Computed values

Mn2O7Se (P-3, trigonal) was studied in r2SCAN+U+rVV10, where its volume per atom equals 12 Å³/atom.
Within DFT (r2SCAN), Nb2PtTe4 (C2/m, monoclinic) is found to have a volume per atom of 24 Å³/atom.